First-principles data

PBEsol run on ZrTaN₂ in P6̄m2 finished: direction-averaged ρλ = 12.50 10⁻¹⁶ Ω m², basal-plane ρλ = 18.65 10⁻¹⁶ Ω m², ρ0 × λ (∥ c) = 7.534 10⁻¹⁶ Ω m², νH = 0.263, longitudinal wave velocity of the polycrystalline aggregate = 6.923 km/s, isotropic aggregate VS = 3.927 km/s